DFT results

crystal; symmetry; theory; enthalpy of formation [eV/atom]
LiAs4O6Cl; R-3m, #166; r2SCAN+rVV10; -1.22
Mn3V3O8; C2/m, #12; r2SCAN; -2.37